Computed values

amorphous HfO2 on amorphous In3GaZn2O8, O atom (bonded to 1 W at 1.78 Å and 1 Ga at 1.90 Å with an angle of 133°; bonded to the added W; 2.4 Å into the amorphous In3GaZn2O8 from the interface) at W on In's site with added H (charge +4; 4.5 Å into the amorphous In3GaZn2O8 from the interface) in a stack by r²SCAN ΔSCF on HSE06 geometries (remark: atoms' shifts narrowly missed their lab check; one small model of the interface; includes a wider rearrangement of the stack) → XPS binding-energy shift of O 1s from the same atom's defect-free value 1.64 eV
gas-phase dissociative ionization e⁻ + RuH(iPr-amd)(CO)2 → RuH(iPr-amd)(CO) + CO⁺ + 2 e⁻, iPr-amd: N,N'-diisopropylacetamidinato by PBE0-D3(BJ)//ωB97X-D3(BJ) (remark: not checked against measurements) → 0 K thermochemical threshold energy 16.39 eV
hydrogen-terminated 4H-SiC(11$\bar{2}$0) surface, reaction Al(CH3)3(g) + H* → Al(CH3)2* + CH4(g) (exchange with a surface group; the two bonds swap partners) at a surface Si atom, cell area 1.07 nm² by HSE06-D3(BJ)//r²SCAN+rVV10 with a ωB97M-V cluster correction (remark: not checked against measurements) → reactant adsorption energy (negative if bound) -0.73 eV, E(separated products) − E(separated reactants) -0.20 eV, E(adsorbed products before desorption) − E(separated reactants) -0.41 eV, desorption energy E$_{des}$ of the gaseous product 0.21 eV
ZrSiO4 [I41/amd], La on Zr's site next to a vacancy of O, charge 0, spin 1/2, about Cs symmetry, nucleus: Zr with 7 O at 2.06 to 2.26 Å, 3.17 Å from the atom with the most spin by r²SCAN on HSE06 geometries (remark: this charge is never the stable one; the isotropic part lacks core polarization; in a test radical the isotropic part was over 25% off the all-electron value) → ⁹¹Zr anisotropic hyperfine coupling constant b (A∥ = a + 2b) -2.80 MHz
amorphous SiBCN (hydrogen content 8 at.%, cell composition Si$_{28}$B$_{24}$N$_{54}$C$_8$H$_{10}$), reaction B-C + HBr → B-Br + H-C of one molecule with one B-C bond, cleavage of one 1.63 Å bond selected for a low-lying TS, attacked B coordinated to 2 N and 1 C, departing C to 3 B and 1 Si at 99°, 117° and 120° relative to the cleaved bond by r²SCAN+rVV10 (remark: this method missed its lab check on reaction energies; the glass is a bond-switching model; this glass's gap and easiest reactions may be those of defects; the molecule splits at another bond first) → free energy change of the reaction at 25 °C with every gaseous species at 1 bar 1.63 eV, free energy change of the reaction at 400 °C with every gaseous species at 1 bar 2.27 eV, free energy change of the reaction at 900 °C with every gaseous species at 1 bar 3.10 eV
a-Zn$_2$SiO$_4$, reaction Zn-O + H2 → Zn-H + H-O of one molecule with one Zn-O bond, one representative bond of length 1.94 Å between the attacked Zn (bound to 4 O) and the departing O (bound to 1 Si and 2 Zn, at 101° and 134° to the bond) by r²SCAN on r²SCAN+rVV10 geometries (remark: the same calculation in r2SCAN+rVV10 missed its lab check on reaction energies; a learned potential made the glass; other bonds change too; the search is unsure in glasses with a metal; reducing the cations instead may be far more favourable) → energy change on reaction, starting from the free gas and the gas-free glass (negative when favoured) 1.51 eV
amorphous In-Zn oxide (In:Zn = 1:3), O atom (of a hydroxyl; neighbours Zn at 2.04 Å (which has 4 O), Zn at 2.07 Å (4 O), In at 2.31 Å (6 O); H at 1.005 Å; 1.01 Å from the defect) at interstitial H (charge +1; as a hydroxyl; nearest metals Zn at 2.2 Å, Zn at 2.5 Å, In at 2.7 Å, In at 2.8 Å and Zn at 2.8 Å) by LAK ΔSCF on r²SCAN geometries (remark: a learned potential made the glass; without the cell's charged background, about 0.2 eV higher per unit of positive charge) → O 1s core-level binding energy shift relative to the O average in the defect-free film 1.56 eV
vapor-phase oxidative insertion of the acetylacetonate complex Cu(acac) into HCl yielding CuH(acac)Cl, acac: acetylacetonate by PBE0-D3(BJ) on a saddle from the learned potential OrbMol-v2 (remark: not checked against measurements; DFT didn't confirm this saddle) → triplet-path TS energy relative to the isolated reactants (electronic, no ZPE) 157.0 kJ/mol